TiAsTe [No. 71]; r2SCAN; formation energy -0.76 eV per atom
RbYO$_2$ (rubidium yttrium oxide) [No. 166]; r2SCAN; formation energy -2.96 eV per atom